Computed values

The tantalum interstitial in diamond cubic silicon (charge +2, spin 3/2, about Td symmetry, nucleus: Si with 4 Si at 2.35 to 2.36 Å, 6.1 Å from the atom with the most spin, mean of 24 alike) was studied in r2SCAN on HSE06 geometries (remark: sensitive to the k-mesh), where its spin-up minus spin-down electron count in the atom's Voronoi cell equals 0.010 electrons.
A carbon monovacancy next to oxygen substituting for carbon in β-silicon carbide (3C polytype, charge +1, spin 1/2, about Cs symmetry, nucleus: Si with 4 C at 1.88 to 1.91 Å, 3.06 Å from the atom with the most spin, mean of 2 alike) was studied in HSE06, where its spin-up minus spin-down electron count in the atom's Voronoi cell equals 0.007 electrons, its s-orbital spin population in the atom's PAW sphere equals 0.001 electrons, its N_p↑ − N_p↓ in the atom's PAW sphere equals 0.003 electrons and its d-orbital spin population in the atom's PAW sphere equals 0.001 electrons.